Simulation summary

tetragonal Zr₂Si(101) on a hexagonal AlN(112̄0) substrate, fit 2 / r2SCAN+rVV10 with HSE06 band edges (remark: this method failed a lab check: a barrier's change between two metals on one substrate) / φ_Bn: 2.49 eV / φ_Bp: 3.15 eV